{"formula": "CHCNH₂(a) → CCNH₂(a) + H(a) on NiSi(111)-Ni/Si", "xc": "rev-vdW-DF2", "remark": "this method missed its lab check", "activation barrier relative to the adsorbed reactant [eV]": 1.80, "apparent activation energy relative to the gas-phase reactant [eV]": -1.41}
{"formula": "hydroxylated monoclinic ZrO2(-111), with 4.5 bridging OH per nm²", "case": "reaction C4H9S* + H2 → BuSH + H* at a full inhibitor layer of butanethiol (bound by BuSH + OH* → C4H9S* + H2O; 3.0 per nm²), 1.33 nm² cell, gas at 10 Pa", "xc": "transition-state theory on r2SCAN+rVV10", "remark": "this method missed its lab check on layers' densities and losses; a higher saddle may lie on the way; the reference surface relaxed to a lower form; the surface rearranged as it relaxed", "Arrhenius activation energy Ea with the adsorbed state as initial state, T = 250 °C [eV]": 0.83, "log₁₀ of the Arrhenius prefactor for the surface reaction starting from the adsorbed state, in s⁻¹, at 250 °C": 12.3, "decadic logarithm of the rate coefficient in s⁻¹ for reaction out of the adsorbed state at 250 °C": 4.3, "log10 of the rate constant of the reverse reaction in s⁻¹ at 250 °C": 12.5, "log10 of the reaction probability at 250 °C": -15.2}
{"formula": "a-TiO₂ (4.1 OH/nm²)", "case": "tetrakis(dimethylamido)hafnium adsorbed on a full inhibitor layer of acetylacetone (enol) (bound by Hacac + OH* → C5H7O2* + H2O; 2.0 per nm²), less one molecule per cell,, supercell area of 1.46 nm²", "xc": "r2SCAN+rVV10", "remark": "one patch of a glass that a learned potential made", "minimum Hf(molecule)–O(surface) distance [Å]": 2.27, "minimum N(molecule)–Ti(surface) distance [Å]": 2.17, "z(Hf, precursor) − z(top heavy atom, undisturbed layer) [Å]": -0.7, "net Bader charge of the adsorbed molecule [e]": 0.20}
{"formula": "zircon-type HfSiO₄", "case": "chlorine on the oxygen site (Cl_{O})", "xc": "r2SCAN with HSE06 band edges", "remark": "this method missed its lab check", "upper limit of the stable charge-state range [e]": 1, "lowest value of q among the stable charge states [e]": -1}
{"formula": "surface reaction CH₃C(CH₂)N(ads) + O(ads) → CH₃C(CH)N(ads) + OH(ads) on Mo(110)", "xc": "optB88-vdW//rev-vdW-DF2", "remark": "not checked against measurements", "surface reaction energy ΔE, each adsorbate in its own cell [eV]": 0.71}
{"formula": "aqueous Si–C hydrolysis by H2O in SiC or SiCO modeled as a SiF₃-CH₂SiH₃ cluster", "case": "3 additional explicit water molecules, pure water, associative mechanism", "xc": "PBE0-D3(BJ)/SMD//B3LYP-D4", "remark": "this method missed its lab check; the change with temperature is unreliable", "log10(k_Eyring/s⁻¹) per bond at 80 °C in pure water": -10.1, "log10(k_Eyring/s⁻¹) per bond at 160 °C in pure water": -7.4}
{"formula": "gaseous SeH(OEt)⁺", "case": "doublet, cation of: ethoxohydridoselenium", "xc": "ωB97X-D3(BJ)", "remark": "the ion is at best metastable", "zero-point energy EZP [eV]": 2.144}
{"formula": "alpha-Al₂O₃", "case": "aluminum-vacancy-assisted migration of aluminum-site scandium, path: the lowest for long-range travel, charge -3", "xc": "GGA-PBEsol", "remark": "a rival form or path lies close; not checked against measurements", "lowest principal value of the elastic dipole difference, saddle point minus orientation-averaged ground state (positive = expansive) [eV]": -0.7, "second-largest eigenvalue of the migration dipole tensor P_sad − ⟨Pgs⟩, ground state averaged over its orientations, positive sign for dilation [eV]": 8.0, "highest principal value of the activation elastic dipole tensor (saddle point minus orientation-averaged ground state, positive for expansion) [eV]": 14.3}
{"formula": "Hf(NH₂)I₂* → HfI₂* + NH₂* on Hf/N-terminated HfN(100)", "xc": "harmonic transition-state theory on r2SCAN+rVV10//rev-vdW-DF2", "remark": "the same calculation in rev-vdW-DF2 missed its lab check on barriers", "log10 k_fwd (s⁻¹) at 200 °C": 0.2, "log10 k_fwd (s⁻¹) at 300 °C": 2.4, "log10 k_fwd (s⁻¹) at 400 °C": 4.0}
{"formula": "gas-phase addition Nb((CH3)3CN)(N(CH3)2)3 + HCl → Nb((CH3)3CNH)(N(CH3)2)3Cl", "xc": "PW6B95-D3(BJ)//ωB97X-D3(BJ)", "remark": "not checked against measurements", "enthalpic barrier at 298 K from infinitely separated reactants along the singlet reaction path [kJ/mol]": -35.4}
{"formula": "HfO₂:Sr (3.12 cat%) in the monoclinic P21/c phase with compensating V_O on 1.56% of sites", "case": "εxx = εyy = -1% referred to the polar phase's (111) plane, this phase's own lowest-energy orientation, one SQS realization, Hf₃₁SrO₆₃", "xc": "HSE06 on r2SCAN+rVV10 geometries", "remark": "not checked against measurements; the monoclinic phase is strongly distorted", "energy referenced to the polar Pca21 film [meV per formula unit]": 4.0}
{"formula": "amorphous mixed oxide of indium, gallium and zinc in the atomic proportions 2:3:1", "case": "metal with a share of the trapped electrons at an O vacancy (charge 0)", "xc": "HSE06 on r2SCAN geometries", "remark": "such values missed their lab check, which had only other elements; a learned potential made the glass; some sites may ionize in a larger cell", "average magnitude of C_Q = e²qQ/h for ¹¹⁵In over 5 sites where the species is In [MHz]": 267, "lowest absolute value of C_Q(¹¹⁵In) across 5 sites occupied by indium [MHz]": 105, "¹¹⁵In nuclear quadrupole coupling constant C_Q (absolute value, maximum over 5 indium sites) [MHz]": 355, "1σ variation over 5 In sites in the unsigned ¹¹⁵In NMR quadrupolar coupling C_Q [MHz]": 96}
{"formula": "B₂H₆ adsorbed on hydroxylated rutile SnO₂(110), with 4.7 terminal OH and 4.7 bridging OH per nm²", "case": "coverage 0.78 per nm², reacted: split into 2 × BH2 (on O) and H2 (unbound), 4 B-H bonds opened and 1 H-H bond formed", "xc": "r2SCAN+rVV10", "remark": "not checked against measurements; electrons probably enter the slab's conduction band, so it's sensitive to the cell and method; depends on the slab's thickness; other products may be lower", "adsorption energy of the reacted state relative to the gas-phase molecule (negative if exothermic) [eV]": -0.15}
{"formula": "gas-phase reaction ZrCl3(NHtBu) → ZrCl3(NH2) + Me2C=CH2", "xc": "PBE0-D3(BJ)", "absolute value of the TS imaginary frequency [1/cm]": 770, "TS C-H bond distance (cleaving bond) [Å]": 1.171, "TS N-C bond distance (cleaving bond) [Å]": 2.657, "interatomic distance between nitrogen and hydrogen in the transition state, for the bond that forms [Å]": 1.803}
{"formula": "ABC-type thermal ALD process for NbSi₂ on Si-terminated NbSi₂(101̄2) (A = Nb(N(CH₃)₂)5, B = SiCl₄, C = H₂)", "case": "doses: 10 Pa for 2 s then 100 Pa for 10 s then 100 Pa for 10 s, with 5 s purges", "xc": "a mean-field microkinetic model on rev-vdW-DF2 (worse than guessing on published processes)", "remark": "this model missed its lab check; growth from the precursor alone may be false; the model has no sink for the precursor's carbon, so any that stays limits growth; some by-products' volatility is assumed; saturation is unsure, as dense layers rebuild the surface; no growth of NbSi2, with solid C favoured; that may be false, as this functional puts deposition too far uphill; not yet steady", "net Nb atom uptake per ALD cycle at 200 °C [atoms/nm²]": 0.00, "net Si atom uptake per ALD cycle at 200 °C [atoms/nm²]": 0.023, "net Nb atom uptake per ALD cycle at 300 °C [atoms/nm²]": 0.056, "net Si atom uptake per ALD cycle at 300 °C [atoms/nm²]": 0.11}
{"formula": "amorphous In-Zn-O with In:Zn = 1:1", "case": "13 O atoms (those within 4 Å of the defect) at an O vacancy holding one H (charge +1; as H on metal; the missing O was bonded to 3 In and 1 Zn; nearest metals Zn at 1.9 Å, In at 2.2 Å, In at 2.6 Å, In at 2.7 Å and Zn at 2.7 Å)", "xc": "r²SCAN", "remark": "not checked against measurements; a learned potential made the glass; without the cell's charged background, about 0.2 eV higher per unit of positive charge", "initial-state contribution to the mean oxygen 1s binding-energy shift from the same atoms in the absence of the defect [eV]": 0.14}
{"formula": "oxygen vacancy in amorphous indium–gallium–zinc oxide (In:Ga:Zn atomic ratio 10:1:1)", "case": "structure 7, 177 atoms per cell", "xc": "HISS + transition-state theory with r2SCAN prefactors", "remark": "a learned potential made the glass; not checked against measurements; the highest saddle's energy is only estimated; corrected for the glass's own relaxation", "log₁₀(D / cm² s⁻¹) in charge state +2 at 100 °C": -19.3, "log₁₀(D / cm² s⁻¹) in charge state +2 at 200 °C": -15.5, "log₁₀(D / cm² s⁻¹) in charge state +2 at 300 °C": -13.1, "log₁₀(D / cm² s⁻¹) in charge state +2 at 400 °C": -11.5}
{"formula": "wurtzite GaN co-doped with Mg (16.7% of cation sites) and Hf (16.7% of cation sites)", "case": "zero stress, one Ga₃₂Mg₈Hf₈N₄₈ special quasirandom structure (SQS)", "xc": "r2SCAN+rVV10", "mean Z*⊥(Ga), perpendicular to c [e]": 2.69, "mean Z*∥(Ga), parallel to c [e]": 2.80, "mean Z*⊥(Mg), perpendicular to c [e]": 1.88, "mean Z*∥(Mg), parallel to c [e]": 2.04, "mean Z*⊥(Hf), perpendicular to c [e]": 3.51, "mean Z*∥(Hf), parallel to c [e]": 3.97}
{"formula": "a 5-atom Ir cluster on Co(0001)", "case": "unreacted with the surface", "xc": "RPBE", "remark": "the same calculation in r2SCAN+rVV10 missed its lab check; a larger cell may hold a lower, longer shape; rests on an intact structure that is metastable against reacting with the surface", "energy of the heaped or upright form less the flat-lying form [eV]": 0.83}
{"formula": "pair of neutral Li and Ge atoms in vacuum", "case": "most stable electronic state found within the spin-unrestricted approach", "xc": "scalar-relativistic r2SCAN", "⟨S²⟩(R = 0.7 Å)": 0.76, "⟨S²⟩(R = 0.8 Å)": 0.76, "⟨S²⟩(R = 0.9 Å)": 0.76, "⟨S²⟩(R = 1 Å)": 0.76, "⟨S²⟩(R = 1.1 Å)": 0.76, "⟨S²⟩(R = 1.2 Å)": 0.76}
{"formula": "ligand redistribution ReF₆(g) + Al(CH₃)₃(g) → Re(CH₃)F₅(g) + Al(CH₃)₂F(g)", "xc": "CCSD(T)//ωB97X-D3(BJ)", "remark": "not checked against measurements; strong spin-orbit coupling is left out", "ΔH of reaction at 298 K [kJ/mol]": -123.6}
{"formula": "(111)-oriented bixbyite In₂O₃ with 5.1 oxygen atoms per nm² of its clean surface exchanged for chlorine at 2 Cl per O", "case": "cell area 1.78 nm²", "xc": "r2SCAN+rVV10", "remark": "a rebuilt layer, which a real surface needn't reach", "mean Bader charge before the modification, lifted surface In bonded to 3 Cl of the added atoms [e]": 1.91, "average Bader charge after modification on lifted surface In bonded to 3 added Cl [e]": 1.69}
{"formula": "GaN in the flat-layer P6_3/mmc-type hexagonal structure (planarity imposed), 33.3% of cation sites occupied by In", "case": "in-plane lattice fixed to that of wurtzite (0001) at -3% biaxial strain, one Ga₃₂In₁₆N₄₈ special quasirandom structure", "xc": "GGA-PBEsol", "remark": "not checked against measurements", "cell parameter a [Å]": 3.200, "cell parameter c [Å]": 6.086}
{"formula": "an adatom of Se on free-standing monolayer 1T-ZrSe2", "xc": "rev-vdW-DF2", "remark": "a carrier spreads over the cell; one charge is never the lowest in HSE06 (negative U); such values missed their lab check", "charge-state transition level (0/-) referenced to the VBM [eV]": 0.94, "charge-state transition level (0/-) under the CBM [eV]": -0.48, "(0/-1) charge transition level relative to the vacuum level [eV]": -4.82, "charge-state transition level (-/2-) referenced to the VBM [eV]": 0.48, "charge-state transition level (-/2-) under the CBM [eV]": -0.02, "(-1/-2) charge transition level relative to the vacuum level [eV]": -5.28}
{"formula": "gaseous MnMe", "case": "name: methylmanganese", "xc": "ωB97M-V without VV10//ωB97X-D3(BJ)", "remark": "a ground state's spin is unsure", "net dipole moment [D]": 0.55}
{"formula": "wurtzite GaN", "sg": "P6₃mc", "case": "antimony on the nitrogen site (Sb_{N}), charge +2, spin 1, about C1 symmetry, nucleus: N with 4 Ga at 1.91 to 1.98 Å, 3.17 Å from the atom with the most spin", "xc": "r2SCAN on HSE06 geometries", "remark": "the ground state is unsure", "e²Qq/h (¹⁴N) [MHz]": 0.71, "spin density integrated over the atom's Voronoi cell [electrons]": 0.096}
{"formula": "gas-phase dissociation Zn(OH)(Me-amd) → Zn(Me-amd) + OH", "case": "Me-amd: N,N'-dimethylacetamidinato", "xc": "ωB97M-V//ωB97X-D3(BJ)", "remark": "not checked against measurements", "bond cleavage energy at 0 K [eV]": 4.26}
{"formula": "La-Ta co-doped m-HfO₂ (P21/c), 3.12 cat% La and 3.12 cat% Ta", "case": "zero stress, one Hf₃₀LaTaO₆₄ special quasirandom structure (SQS)", "xc": "r²SCAN", "remark": "not checked against measurements", "shortest pseudocubic lattice parameter [Å]": 5.132, "pseudocubic lattice parameter bpc, with apc ≤ bpc ≤ cpc [Å]": 5.197, "largest pseudocubic lattice parameter [Å]": 5.305}
{"formula": "gas-phase dissociative ionization e⁻ + Ge(vinyl)3 → Ge(vinyl)2 + C2H3⁺ + 2 e⁻", "xc": "PBE0-D3(BJ)//ωB97X-D3(BJ)", "remark": "not checked against measurements", "reaction threshold energy from thermochemistry at 0 K [eV]": 11.06}
{"formula": "face-centered cubic Pt", "case": "ruthenium substitutional (Ru_{Pt})", "xc": "GGA-PBEsol", "remark": "this method missed its lab check", "ΔEf at a hydrostatic volume change ΔV/V0 = -1.5% [meV]": -48, "ΔEf at a hydrostatic volume change ΔV/V0 = +1.5% [meV]": 46, "ΔEf at -2% biaxial strain in the (111) plane [meV]": -17, "ΔEf at +2% biaxial strain in the (111) plane [meV]": 77, "strain-induced shift in formation energy, uniaxial stress along [100], ε = -1% [meV]": -4, "strain-induced shift in formation energy, uniaxial stress along [100], ε = +1% [meV]": 7}
{"formula": "AuAl", "sg": "P2₁/m", "case": "aluminum vacancy (V_{Al}), 2e Al site with nearest neighbour Au at 2.59 Å (β = 92°)", "xc": "r2SCAN + defect scattering theory", "remark": "not checked against measurements", "Tr(Δρ0)/(3c) (c → 0) [μΩ cm per at.%]": 12.2, "Δρ0,a/c in the dilute limit [μΩ cm per at.%]": 19.8, "b-axis residual resistivity per atomic percent in the dilute limit [μΩ cm per at.%]": 10.6, "Δρ0,c per at.% in the dilute limit [μΩ cm per at.%]": 6.28}
{"formula": "the aqueous cleavage of the Si-N bond of Si(OH)3-NH2 (a cluster model of silicon nitride) by water (helped by HF)", "case": "3 further explicit waters, etchant at 1 mol/L, associative path", "xc": "ωB97M-V/C-PCM//B3LYP-D4", "remark": "this method missed its lab check", "Gibbs free energy of the reactant complex relative to the separated reactants at 25 °C [kJ/mol]": 4.3, "ΔG of TS1 for Si-O bond formation at 25 °C with respect to the separate reactants [kJ/mol]": 13.6, "ΔG(INT) vs. separated reactants (adduct, 25 °C) [kJ/mol]": -1.8, "ΔG(separated reactants → TS2) for Si–N bond cleavage with transfer of hydrogen at 25 °C [kJ/mol]": 5.6, "free energy of the product complex with respect to the isolated reactants at 25 °C [kJ/mol]": -59.7}